Computed values

[r²SCAN] amorphous In-Ga-Zn oxide (In:Ga:Zn = 1:1:4), In atom (neighbours O at 2.05, 2.10, 2.15, 2.18 and 2.26 Å; nearest metal Zn at 3.06 Å; 5.45 Å from the defect) at an O vacancy (charge +1; the missing O was bonded to 3 Zn; nearest metals Zn at 1.9 Å, Zn at 1.9 Å, Zn at 2.5 Å, Zn at 3.0 Å and Zn at 3.0 Å) (remark: a learned potential made the glass; it may ionize in a larger cell; this form is never the stable one in HSE06): s-orbital spin population in the atom's PAW sphere = 0.005 electrons, p contribution to the atom's net spin in its projector augmented-wave (PAW) sphere = 0.002 electrons, d component of the site-projected spin magnetisation (PAW sphere) = 0.000 electrons
[HSE06 + transition-state theory with r2SCAN prefactors] H interstitial in amorphous In-Ga-O (In:Ga = 1:2), sample #2, 180 atoms (remark: a learned potential made the glass; the activation energy is too high, to judge by measurements): activation energy for defect diffusion (charge +1, 100–400 °C) = 1.26 eV, log10 of the diffusion pre-exponential factor D_0 in cm²/s, charge state +1, 100 to 400 °C = -1.4
[RPBE//rev-vdW-DF2] reaction Rh(Cp)* → Rh* + (Cp)* on Si-terminated MnP-type RhSi(011) (axes b < a < c) (remark: DFT didn't follow the whole path): activation energy from the adsorbed reactant = 2.06 eV
[transition-state theory on r2SCAN+rVV10] amorphous C96H54 (a-C:H, [H] = 36 at.%), one Ne atom, one amorphous cell, at the diffusion path's bottleneck, nearest atom 1.65 Å from its center in the gas-free matrix, minimum penetrant–matrix distance Ne–H 1.85 Å (remark: not checked against measurements; the glass is a bond-switching model; uncertain by an order of magnitude or more; a real film may be far more permeable): log_10 of the 25 °C dilute-gas permeability through that cell, expressed in mol s⁻¹ m⁻¹ Pa⁻¹ = -27.6, log_10 of the 200 °C dilute-gas permeability through that cell, expressed in mol s⁻¹ m⁻¹ Pa⁻¹ = -22.6, log_10 of the 400 °C dilute-gas permeability through that cell, expressed in mol s⁻¹ m⁻¹ Pa⁻¹ = -20.0
[r²SCAN] a random hcp Ru0.833Rh0.167 alloy: average Bader charge on Rh = -0.19 e, average Bader charge on Ru = 0.04 e
[ωB97M(2)//PBE0-D3(BJ)] gas-phase reaction Hf(OMe)3(OEt) → Hf(OMe)3 + OEt (remark: not checked against measurements): bond strength as the dissociation enthalpy at T = 298 K = 486.7 kJ/mol
[TASK] N_O with added H near the a-Al2O3/a-InGaZnO4 interface, d_int = 2.5 Å (in a-InGaZnO4, from interface #1) (remark: one site in one model; one charge is only metastable; the glass itself may hold the carrier; the same calculation in HSE06 missed its lab check): E(+1/0) − E_V, with E_V of amorphous InGaZnO4 = -0.05 eV
[LAK with a full core hole on r2SCAN geometries] amorphous In-Ga-Zn oxide (In:Ga:Zn = 5:1:6), O atom (neighbours Zn at 1.87 Å (which has 4 O), Zn at 1.87 Å (4 O), Zn at 1.93 Å (4 O)), defect-free, quenched sample 3, 1 eV broadening, energy scale calibrated to ZnO's measured peak (remark: not checked against measurements; a learned potential made the glass): O K-edge absorption cross section at the 1st of 3 peaks = 0.92 Mb, O K-edge XANES peak height (absolute cross section, 2nd of 3 peaks) = 0.47 Mb, O K-edge XAS peak height (absolute cross section, 3rd of 3 peaks) = 0.45 Mb
[LAK on r2SCAN geometries] a-InGaZnO (In:Ga:Zn = 4:2:3), In atom (bonded to 4 O; to 5 O without the defect; 2.38 Å from the defect) at an O vacancy holding one H (charge -1; as H on metal; the missing O was bonded to 3 In and 1 Zn; nearest metals In at 1.9 Å, In at 2.2 Å, In at 2.2 Å, In at 2.4 Å and Zn at 2.9 Å) (remark: such values missed their lab check, which had only other elements; a learned potential made the glass; it may ionize in a larger cell; metals trap two of the electrons, and in HSE06 such forms are almost never as stable as charge +1): ¹¹⁵In NMR quadrupolar coupling parameter C_Q = 167 MHz
[DD-PBE0] F on O's site in amorphous Ga-Zn oxide (Ga:Zn = 1:5), at an O site originally bonded to Zn at 1.96 Å, Zn at 2.00 Å, Zn at 2.02 Å, Zn at 2.03 Å, Fermi level at the conduction band minimum, against ½F2 and ½O2 (remark: a learned potential made the glass; not checked against measurements; one site in one model; the ion has left its site, so it's more like an interstitial near a neutral vacancy): formation energy in charge state -1 = 0.21 eV
[rev-vdW-DF2] amorphous SiO2 with 4.1 OH/nm², band of the bend of OH bonded to Si (mixed with the Si-O stretch of OH bonded to Si; the 3rd highest in wavenumber of 3 such; 2 modes per cell) at the reacting site after the step O-H* + SiMe3Cl → O-SiMe3* + HCl, computational cell 1.5 nm² in area (remark: such values missed their lab check in r2SCAN+rVV10; one small patch, and a learned potential made the glass; the product may have lower forms): intensity-weighted average harmonic wavenumber = 896 cm⁻¹
[LAK on r2SCAN geometries] P63mc phase of ZnO incorporating 1.2×10²¹ Hf atoms per cm³ in place of 2.78% of its Zn atoms, regularly spaced neutral dopants, constrained to the pristine r2SCAN cell, no SO coupling (remark: the same calculation in HSE06 missed its lab check): calculated doping-induced band gap change between the host-like band edges = -0.046 eV